We ran rev-vdW-DF2 on Al(C2H5)F(ads) on RuAl(100) with Al termination and found that its Al–F bond distance in the adsorbate is 1.84 Å.